{"formula": "zircon-type HfSiO4", "case": "silver substituting for hafnium (AgHf)", "xc": "DD-RSH-CAM", "emission FWHM at 300 K for hole capture in charge state -3 [eV]": 0.72}
{"formula": "hexagonal La2O3", "sg": "P-3m1", "case": "chromium substituting for lanthanum (CrLa), charge +1, spin 1, about C3v symmetry, nucleus: La with 7 O at 2.33 to 2.69 Å, 3.38 Å from the atom with the most spin, mean of 3 alike", "xc": "r2SCAN on HSE06 geometries", "remark": "hardly checked against measurements for such a metal; the isotropic part lacks core polarization", "isotropic hyperfine constant a_iso of ¹³⁹La [MHz]": 20.8, "anisotropic ¹³⁹La hyperfine coupling constant b (A∥ = a + 2b) [MHz]": 1.29}
{"formula": "CoSi", "sg": "P213", "case": "interstitial H, under 1 bar of H2, if no compound forms", "xc": "r2SCAN+rVV10 on rescaled r2SCAN geometries", "remark": "not checked against measurements", "common logarithm of the equilibrium H-to-host atom ratio in solid solution at 100 °C": -15.5, "common logarithm of the equilibrium H-to-host atom ratio in solid solution at 400 °C": -10.3, "common logarithm of the equilibrium H-to-host atom ratio in solid solution at 800 °C": -7.9}
{"formula": "acid hydrolysis of the Si–N bond in the silicon nitride cluster model Si(NH2)3-NH2 by H3O⁺ in aqueous solution", "case": "with 4 extra explicit water molecules and 1 M etchant, via an associative route other than the lowest route identified", "xc": "r2SCAN-D4/SMD//B3LYP-D4", "remark": "this method missed its lab check; a structure keeps a stray imaginary mode; ωB97M-V's Si-N barriers are far below those from measured etch rates", "effective activation Gibbs energy at 25 °C (maximum rise above the lowest preceding minimum, reactants included) [kJ mol⁻¹]": 41.9}
{"formula": "Mo3Si", "sg": "Pm-3n", "case": "B bound to the Mo vacancy", "xc": "RPBE on rescaled r2SCAN geometries", "remark": "not checked against measurements", "log10 of the vacancy concentration per host atom required to trap 50% of the B at 100 °C": -42.5, "log10 of the vacancy concentration per host atom required to trap 50% of the B at 400 °C": -23.8, "log10 of the vacancy concentration per host atom required to trap 50% of the B at 800 °C": -15.1}
{"formula": "bare (0001) β-Si3N4", "case": "C atom (in C3H7O; bonded to 3 H and C; C-C 1.51 Å) of reacted iPrOH (split into C3H7O (on Si) and H (on N)), at a coverage of 0.67/nm²", "xc": "r2SCAN+rVV10", "remark": "the surface is metastable, as it has a lower form; other products may be lower", "d_C-H [Å]": 1.09, "height along the surface normal, measured from the adsorbate-free slab's topmost heavy atom [Å]": 2.4}
{"formula": "(101)-oriented alpha-cristobalite SiO2 with 4.9 Q3 Si-OH surface sites per nm²", "case": "band of the C-C stretch of CH3 bonded to C (mixed with the symmetric N-C stretch of CH2 bonded to C and N; rock of CH3 bonded to C; the 2nd highest in wavenumber of 3 such; one mode per cell) at the reacting site after the step O-H* + SiMe3(NEt2) → O-SiMe2(NEt2)* + CH4, cell covering 1.6 square nanometres", "xc": "r2SCAN+rVV10", "remark": "the product may have lower forms", "avg. bond length (stretching bonds) [Å]": 1.521, "longitudinal Cartesian force constant between the bonded atoms [eV/Å²]": 18.3, "relative weight of the specified vibration in the band [%]": 42}
{"formula": "Si dangling bond with three O back-bonds plus an added F atom near the interface between SiO2 and Si(001), model 2", "case": "2.6 Å deep in a-SiO2, measured from interface 1", "xc": "HISS", "remark": "one site in one model; the site was built around H, so may be tight; a lower structure may be missing; not checked against measurements", "fluorine binding energy (positive when bound, relative to the free atom) for a charge-conserving reaction at q = 0 [eV]": 7.13, "energy gained on binding a free fluorine atom when the Fermi level lies at silicon mid-gap [eV]": 7.13, "energy required to remove F as a free atom with E_F at the bottom of the Si conduction band [eV]": 7.13}